{"formula": "chalcopyrite CuAlSe2", "sg": "I-42d, #122", "case": "Se vacancy, in the growth regime where the defect forms most readily", "xc": "r2SCAN with HSE06 band edges", "formation energy (charge +2, Fermi level at VBM) [eV]": 1.50, "formation energy (charge +1, Fermi level at VBM) [eV]": 2.81, "formation energy (charge 0, Fermi level at VBM) [eV]": 2.43, "formation energy (charge -1, Fermi level at VBM) [eV]": 4.03, "formation energy (charge -2, Fermi level at VBM) [eV]": 6.15, "formation energy (charge -3, Fermi level at VBM) [eV]": 9.41}
{"formula": "TiS2", "sg": "R-3m", "case": "Al on Ti's site, in the growth that favours it most", "xc": "r2SCAN+rVV10 with HSE06 band edges", "formation energy (charge +1, Fermi level at VBM) [eV]": 1.67, "formation energy (charge 0, Fermi level at VBM) [eV]": 1.01, "formation energy (charge -1, Fermi level at VBM) [eV]": 1.01}
{"formula": "Hf3TiO8", "sg": "P-1, #2", "case": "interstitial H atom, in the growth regime where the defect forms most readily", "xc": "r2SCAN with HSE06 band edges", "formation energy (charge +1, Fermi level at VBM) [eV]": -1.90, "formation energy (charge 0, Fermi level at VBM) [eV]": 1.88, "formation energy (charge -1, Fermi level at VBM) [eV]": 5.87}
{"formula": "Ag2SiSe3", "sg": "P2_1/c, #14", "case": "Al-on-Si substitution, in the growth regime where the defect forms most readily", "xc": "r2SCAN with HSE06 band edges", "formation energy (charge 0, Fermi level at VBM) [eV]": 0.84, "formation energy (charge -1, Fermi level at VBM) [eV]": 0.97}
{"formula": "pyrope (Mg3Al2Si3O12)", "case": "Li-on-Mg substitution, in the growth regime where the defect forms most readily", "xc": "r2SCAN with HSE06 band edges", "remark": "further charges may be stable", "formation energy (charge 0, Fermi level at VBM) [eV]": 1.72, "formation energy (charge -1, Fermi level at VBM) [eV]": 3.38}
{"formula": "SbAsTeSe2", "sg": "R3m, #160", "case": "As vacancy, in the growth regime where the defect forms most readily", "xc": "r2SCAN+rVV10 with HSE06 band edges", "formation energy (charge +1, Fermi level at VBM) [eV]": 0.82, "formation energy (charge 0, Fermi level at VBM) [eV]": 0.74, "formation energy (charge -1, Fermi level at VBM) [eV]": 0.74, "formation energy (charge -2, Fermi level at VBM) [eV]": 0.74, "formation energy (charge -3, Fermi level at VBM) [eV]": 0.75}
{"formula": "RbZn(HSeO3)2Cl", "sg": "P2/c, #13", "case": "interstitial Cl, in the growth regime where the defect forms most readily", "xc": "r2SCAN with HSE06 band edges", "formation energy (charge +1, Fermi level at VBM) [eV]": 0.79, "formation energy (charge 0, Fermi level at VBM) [eV]": 2.57, "formation energy (charge -1, Fermi level at VBM) [eV]": 4.39}
{"formula": "TlLuTe2", "sg": "R-3m, #166", "case": "Fe-on-Lu substitution, in the growth regime where the defect forms most readily", "xc": "r2SCAN+rVV10 with HSE06 band edges", "remark": "further charges may be stable", "formation energy (charge -1, Fermi level at VBM) [eV]": 0.45, "formation energy (charge -2, Fermi level at VBM) [eV]": 1.07, "formation energy (charge -3, Fermi level at VBM) [eV]": 2.17}
{"formula": "SrIn2Se4", "sg": "Fddd, #70", "case": "La-on-Sr substitution, 8a site (0.12, 0.12, 0.12), most favorable growth conditions for the defect", "xc": "r2SCAN+rVV10 with HSE06 band edges", "remark": "further charges may be stable", "formation energy (charge +1, Fermi level at VBM) [eV]": -1.42}
{"formula": "HgZnSe2", "sg": "Pna2_1, #33", "case": "Zn vacancy, in the growth regime where the defect forms most readily", "xc": "r2SCAN+rVV10 with HSE06 band edges", "formation energy (charge +4, Fermi level at VBM) [eV]": 1.66, "formation energy (charge +3, Fermi level at VBM) [eV]": 1.36, "formation energy (charge +2, Fermi level at VBM) [eV]": 1.01, "formation energy (charge +1, Fermi level at VBM) [eV]": 1.54, "formation energy (charge 0, Fermi level at VBM) [eV]": 1.34, "formation energy (charge -1, Fermi level at VBM) [eV]": 1.79}
{"formula": "CaMg2As2", "sg": "P-3m1, #164", "case": "Ca vacancy, in the growth regime where the defect forms most readily", "xc": "r2SCAN with HSE06 band edges", "formation energy (charge +2, Fermi level at VBM) [eV]": 3.37, "formation energy (charge 0, Fermi level at VBM) [eV]": 2.58, "formation energy (charge -1, Fermi level at VBM) [eV]": 2.60, "formation energy (charge -2, Fermi level at VBM) [eV]": 2.71}
{"formula": "Ca2LaNbO6", "sg": "Pc, #7", "case": "Mg-on-La substitution, in the growth regime where the defect forms most readily", "xc": "r2SCAN with HSE06 band edges", "formation energy (charge +1, Fermi level at VBM) [eV]": 1.82, "formation energy (charge 0, Fermi level at VBM) [eV]": 2.15, "formation energy (charge -1, Fermi level at VBM) [eV]": 3.25}